Calculated properties

Within a learned potential, quasi-harmonic to first order, on a structure that the potential relaxed and DFT didn't, ScAu2Al (space group Fm-3m) is found to have a mean linear thermal expansivity at 300 K calculated with a machine-learned force field (MLFF) of 15.8 ppm/K, a MLIP-predicted mean CLTE, 300 K to 1000 K of 16.3 ppm/K, an average Grüneisen parameter at 300 K from a machine-learning potential of 2.76, a thermal pressure coefficient at 300 K from a machine-learning potential of 6.31 MPa/K, an a-axis CTE at 300 K (MLIP) of 15.8 ppm/K and a MLIP-predicted axial thermal expansion coefficient α_b at 300 K of 15.8 ppm/K.
Within a learned potential, quasi-harmonic to first order, on a structure that the potential relaxed and DFT didn't, BiBa4AsO (space group I4mm, no. 107) is found to have a mean linear thermal expansivity at 300 K calculated with a machine-learned force field (MLFF) of 14.3 ppm/K, an average Grüneisen parameter at 300 K from a machine-learning potential of 1.40, a thermal pressure coefficient at 300 K from a machine-learning potential of 1.62 MPa/K, an a-axis CTE at 300 K (MLIP) of 18.3 ppm/K, a MLIP-predicted axial thermal expansion coefficient α_b at 300 K of 18.3 ppm/K and an axial thermal expansivity (1/c)(dc/dT) at 300 K from an ML potential of 6.4 ppm/K.